Computed values

Compound; Space group; System; Functional; Remark; Result
TaW2Cu; #225; -; OFR2; doubtful; DOS within ~0.2 eV of EF 0.804 states/eV per atom
NbMoSe4; Amm2; -; DFT-r2SCAN; -; calculated electronic band gap 0.00 eV
SnGaSiN3; Cc; -; DFT-r2SCAN; -; volume per atom 12.8 A^3/atom
UPt2Sn; #194; +2.4% biaxial strain in the (0001) plane, other dimensions held; PBEsol+SOC; doubtful; magnetic moment per atom 0.20 μB/atom
Ba2CaRuSe6; #87; -; DFT (LDA); -; "DOS within ~0.2 eV of EF 0.768 states/eV per atom; near-EF spin polarization -16.90 %; maximum local spin moment 0.272 μB"
Pd12InSn2; #87; -; PET-OMAD-S (machine-learned potential); -; minimum optical phonon frequency ω_min at the Γ point (imaginary modes negative) 99.34 1/cm
Ca2Co2NiGe2; #51; -; DFT-PBE; -; formation energy per atom -0.37 eV per atom
bismuth sulfide; #159; -1.6% biaxial strain in the (0001) plane; PET-OMAD-S (machine-learned potential); -; "strain energy 2.586 meV/atom; mean in-plane stress σ∥ (positive = tensile) -1.085 GPa"
BaAgAlF6; #149; at 6 GPa; mTASK; -; "strong optical absorption onset E_onset at 10 μm⁻¹ 9.517 eV; R(589 nm) 2.658 %; optical constant n at 589 nm 1.390; optical extinction coefficient at a wavelength of 589 nm 0.000; optical constant n at 193 nm 1.453; optical extinction coefficient at a wavelength of 193 nm 0.004"
La3Sb2Te; #164; -; MACE-MPA-0 (machine-learned potential); -; "second-order elastic constant C44 42.44 GPa; Poisson's ratio from the Hill-averaged bulk and shear moduli 0.267; aggregate compressional wave velocity VP 3.709 km s⁻¹; shear sound speed (polycrystalline) 2.090 km s⁻¹; Debye temperature (elastic) 211.8 K"
RbB3S5; #1; on the lattice of KB3S5; DFT-HSE06; doubtful; reciprocal of the direction-averaged inverse hole effective mass 2.749 m0
K2MoBr5I; #107; -; SevenNet-l3i5 (machine-learned potential); -; volume per atom 35.0 A^3/atom
V5ReRu4; #123; -; DFT-HSE06; -; calculated electronic band gap 0.00 eV
Mg2La3YO8; Amm2; -; MACE-MPA-0 (machine-learned potential); -; volume per atom 13.4 A^3/atom
FeCuBi2O6; R3; -; LDA+U; "not the ground state; doubtful"; calculated electronic band gap 0.00 eV
MnCu3Fe6Al6; C2; +1% biaxial strain in the (010) plane; PET-OMat-S (machine-learned potential); -; volume per atom 12.3 A^3/atom